Computed values

| formula | symmetry | system | method | calculated electronic band gap [eV] |
|---|---|---|---|---|
| Mg-Sc-Au-Zn compound MgScAu4Zn2 | R-3m, #166 | R-3m order with 100% unlike pairs | v2-sregTM | 0.00 |
| Zn2Ga3AlO8 (zinc gallium aluminum oxide) | R-3m, #166 | +5.4% shear strain between [1-100] and [0001] | HSE06@PBE | 4.59 |
| Ti-Ni compound TiNi5 | Cmmm, #65 | +1.5% biaxial strain in the (001) plane, other dimensions held | LDA | 0.00 |
| Ta2WN3 (tantalum tungsten nitride) | P-6, #174 | - | LDA | 0.00 |